DFT results

1. amorphous SiO2 with 4.1 OH per nm², reaction O-H* + Hf(OtBu)4 → O-Hf(OtBu)3* + tBuOH (Hf(OtBu)4 = tetrakis(tert-butoxo)hafnium) at a full inhibitor layer of acetic acid (bound by AcOH + OH* → C2H3O2* + H2O; 3.4 per nm²), less one molecule per cell,, 1.45 nm² cell: rev-vdW-DF2//r²SCAN+rVV10 (remark: not checked against measurements; an unconfirmed saddle; one patch of a glass that a learned potential made; the slab has a lower form) ΔE‡ relative to the separated reactants -0.55 eV, activation barrier relative to the adsorbed state 0.37 eV